crystal, symmetry, theory, result
NiZn9Cu8S18, P31m, r²SCAN, volume 18.2 Å³ per atom
CuRb2HCl6, I4/mmm, HSE, calculated smallest direct gap 1.81 eV
tetragonal CuMnAs, -, HSE, calculated energy band gap 0.00 eV
Li4P, P-6m2, r²SCAN, calculated energy band gap 0.00 eV